{"formula": "TiW2", "sg": "Fmmm", "case": "(001) surface, 20.0 Å film", "xc": "EAM (force field)", "surface energy [J/m2]": 2.82}
{"formula": "Mg3Cd3S3Te2Se", "sg": "P31m", "case": "(10-10) surface, 6.5 Å film", "xc": "RPBE", "remark": "doubtful: it includes the strain energy of another functional's geometry", "surface energy [J/m2]": 0.26}
{"formula": "AlCoW", "sg": "P3₁12", "case": "(0001) surface plane, 6.4-Å-thick slab", "xc": "EAM (force field)", "surface energy [J/m2]": 1.64}
{"formula": "Cu₂As", "sg": "P4/nmm", "case": "(100) surface plane, 9.6-Å-thick slab", "xc": "MACE-MPA-0 (machine-learned potential)", "surface energy [J/m2]": 0.73}
{"formula": "B1 zirconium(III) nitride", "case": "(001) surface plane, 20.5-Å-thick slab", "xc": "PBE+rVV10L", "remark": "doubtful: it includes the strain energy of another functional's geometry", "surface energy [J/m2]": 1.67}
{"formula": "B2 FeCo", "case": "(110) surface plane, 11.9-Å-thick slab", "xc": "DFT-PBEsol", "surface energy [J/m2]": 2.62}
{"formula": "NiPt₂Te₃", "sg": "C2/m", "case": "(001) surface plane, 7.6-Å-thick slab", "xc": "DFT-PBE", "remark": "doubtful: it includes the strain energy of another functional's geometry", "surface energy [J/m2]": 0.46}
{"formula": "LaSr", "sg": "P6̄m2", "case": "(112̄0) surface plane, 5.8-Å-thick slab", "xc": "optB88-vdW", "remark": "doubtful: it includes the strain energy of another functional's geometry", "surface energy [J/m2]": 0.82}
{"formula": "Tl4V2O7", "sg": "P-3m1", "case": "(10-10) surface, 15.8 Å film", "xc": "SevenNet-0 (machine-learned potential)", "surface energy [J/m2]": 0.17}
{"formula": "Sn₂Ga₂Ni₃", "sg": "C2/m", "case": "(001) surface plane, 14.7-Å-thick slab", "xc": "optB86b-vdW", "remark": "doubtful: it includes the strain energy of another functional's geometry", "surface energy [J/m2]": 1.05}
{"formula": "Al2O3", "sg": "R3m", "case": "(11-20) surface, 4.5 Å film", "xc": "DFT (LDA)", "remark": "doubtful: it includes the strain energy of another functional's geometry", "surface energy [J/m2]": 1.91, "experiment": "Al2O3 (phase not stated): mean surface energy = 0.9 J/m²"}
{"formula": "ZrHfC", "sg": "Pmn2₁", "case": "(100) surface plane, 5.0-Å-thick slab", "xc": "DFT-PBEsol", "remark": "doubtful: it includes the strain energy of another functional's geometry", "surface energy [J/m2]": 2.73}
{"formula": "Al₄SiO₈", "sg": "C2/m", "case": "(001) surface plane, 22.1-Å-thick slab", "xc": "DFT-PBEsol", "surface energy [J/m2]": 1.89}
{"formula": "GdPd2P2", "sg": "I4/mmm", "case": "(100) surface, 8.2 Å film", "xc": "DFT-r2SCAN", "remark": "doubtful: it includes the strain energy of another functional's geometry", "surface energy [J/m2]": 1.30}
{"formula": "ordered CdS₀.₅Se₀.₅", "sg": "P3m1", "case": "(112̄0) surface plane, 8.4-Å-thick slab", "xc": "PET-MAD-S 1.6 (machine-learned potential)", "surface energy [J/m2]": 0.35}
{"formula": "NbTiO₄", "sg": "Cmmm", "case": "(100) surface plane, 6.6-Å-thick slab", "xc": "DFT-PBEsol", "surface energy [J/m2]": 0.64}
{"formula": "SnInAu", "sg": "P3m1", "case": "(112̄0) surface plane, 5.6-Å-thick slab", "xc": "PET-OMAD-S (machine-learned potential)", "surface energy [J/m2]": 0.59}
{"formula": "Li₄SrCTe", "sg": "R3m", "case": "(112̄0) surface plane, 6.4-Å-thick slab", "xc": "DFT-PBEsol", "remark": "doubtful: it includes the strain energy of another functional's geometry", "surface energy [J/m2]": 0.48}
{"formula": "IrO2", "sg": "P42/mnm", "case": "(100) surface, 9.0 Å film", "xc": "DFT-PBE", "remark": "doubtful: it includes the strain energy of another functional's geometry", "surface energy [J/m2]": 2.02}
{"formula": "Ni₂CoSi₆", "sg": "Immm", "case": "(100) surface plane, 7.6-Å-thick slab", "xc": "DFT-r2SCAN", "remark": "doubtful: it includes the strain energy of another functional's geometry", "surface energy [J/m2]": 1.60}
{"formula": "Mo₂Ti", "sg": "P2₁/m", "case": "(010) surface plane, 6.6-Å-thick slab", "xc": "PET-OMat-S (machine-learned potential)", "surface energy [J/m2]": 2.40}
{"formula": "rock salt lead monoselenide", "sg": "Fm3̄m", "case": "(001) surface plane, 15.3-Å-thick slab", "xc": "DFT-r2SCAN", "remark": "doubtful: it includes the strain energy of another functional's geometry", "surface energy [J/m2]": 0.25}
{"formula": "rutile titanium(IV) oxide", "sg": "P4₂/mnm", "case": "(001) surface plane, 4.5-Å-thick slab", "xc": "SevenNet-0 (machine-learned potential)", "surface energy [J/m2]": 1.80, "experiment": "TiO2 (rutile, P42/mnm): mean surface energy = 2.2 J/m² (anhydrous surface)"}
{"formula": "Sn₂Ni₃Cu", "sg": "Immm", "case": "(001) surface plane, 19.1-Å-thick slab", "xc": "DFT-PBEsol", "remark": "doubtful: it includes the strain energy of another functional's geometry", "surface energy [J/m2]": 1.18}